Task: estimate the DFT-r2SCAN result for fcc Ta.
Answer: near-Fermi-level density of states (DOS, window half-width ≈ 0.2 eV) 1.106 states/eV per atom and average band velocity magnitude at EF 5.827 10⁵ m/s